{"compound": "Ca3Pt", "space_group": "Cmcm", "method": "r²SCAN+rVV10", "shear modulus [GPa]": 16.3, "Young's modulus [GPa]": 41.6, "Poisson ratio": 0.27, "density [g/cm³]": 4.33, "hydrostatic bulk modulus [GPa]": 28.9, "universal anisotropy index": 0.62}
{"compound": "Ir2Zn", "space_group": "Cm", "method": "DFT (r2SCAN)", "energy of formation [eV/atom]": -0.12}
{"compound": "tetragonal Pt₂RuY₃", "space_group": "P4/mmm", "method": "DFT (r2SCAN)", "permittivity at 633 nm (ε1)": -6.8, "permittivity at 633 nm (ε2)": 14}
{"compound": "CoSbS3", "space_group": "Pnma", "method": "DFT (r2SCAN)", "hole mass (along a) [m_e]": 0.66, "hole mass (along b) [m_e]": 0.70, "hole mass (along c) [m_e]": 0.88}